Simulation summary

GaEt3 adsorbed on dried amorphous SiO2, with strained, exposed Si and 1.4 free OH per nm², coverage 0.69 per nm², intact by RPBE-D3//r2SCAN+rVV10 (remark: the same calculation in r2SCAN+rVV10 missed its lab check; one small patch, and a learned potential made the glass; the surface is metastable, as it has a lower form; at best metastable, as a reacted form is lower in r2SCAN+rVV10) -> binding energy to the surface (negative if bound) -0.81 eV